DFT results

Ca3Rh8In (Cm), neutral Ca-on-Rh antisite (site 4 of 4), 36-atom cell, from the pure elements
functional: r2SCAN
E_f: 1.0 eV